HSE06 hybrid DFT run on monoclinic HfO₂, interstitial Co atom (Coᵢ), charge +2, spin 1/2, about Ci symmetry, nucleus: O with 1 Co at 1.87 Å and 3 Hf at 2.14 to 2.19 Å, 1.87 Å from the atom with the most spin, mean of 2 alike finished: principal ¹⁷O hyperfine value (smallest in size) = -0.43 MHz, principal ¹⁷O hyperfine value (middle in size) = 4.65 MHz, principal ¹⁷O hyperfine value (largest in size) = -5.88 MHz, core-polarization part of the isotropic ¹⁷O hyperfine coupling = -1.40 MHz
HSE06 hybrid DFT run on alpha-quartz SiO₂, C–Cu defect pair (C_O–Cuᵢ), charge +1, spin 1, about C1 symmetry, nucleus: O with 2 Si at 1.64 to 1.68 Å and 1 Cu at 2.05 Å, 2.6 Å from the atom with the most spin (remark: the ground state is unsure) finished: principal ¹⁷O hyperfine value (smallest in size) = -17.6 MHz, principal ¹⁷O hyperfine value (middle in size) = -18.8 MHz, principal ¹⁷O hyperfine value (largest in size) = -36.5 MHz, core-polarization part of the isotropic ¹⁷O hyperfine coupling = 5.01 MHz
HSE06 hybrid DFT run on α-Al₂O₃, Fe dopant on an Al site (Fe_Al), charge -1, spin 2, about C1 symmetry, nucleus: O with 3 Al at 1.81 to 1.93 Å and 1 Fe at 2.14 Å, 2.14 Å from the atom with the most spin, mean of 3 alike finished: principal ¹⁷O hyperfine value (smallest in size) = -7.69 MHz, principal ¹⁷O hyperfine value (middle in size) = -8.24 MHz, principal ¹⁷O hyperfine value (largest in size) = -14.6 MHz, core-polarization part of the isotropic ¹⁷O hyperfine coupling = 1.28 MHz